According to DFT (PBEsol), LaCu2InO4 [P-3m1] (remark: without LO-TO splitting) has a highest-frequency Γ mode without LO–TO splitting of 703 cm⁻¹.

According to SG4, CsYBiH [#156] (remark: without LO-TO splitting) has a highest-frequency Γ mode without LO–TO splitting of 1238 cm⁻¹.